formula, case, theory, remark, Bader charge of Mo (ground state) [e], "Bader charge of Mo (with the core hole, counting its charge) [e]", range of the initial-state Mo 3d5/2 shifts over the like atoms (highest less lowest) [eV]
pristine molybdenum (110) substrate, "surface Mo atom (bonded to 10 Mo, and to N of the adsorbate; level with the adsorbate-free surface's top heavy atom; one of 3 alike) beside intact adsorbed N2O, at a coverage of 0.89/nm²", r2SCAN on r2SCAN+rVV10 geometries, "at best metastable, as a reacted form is lower", 0.27, -0.15, 0.22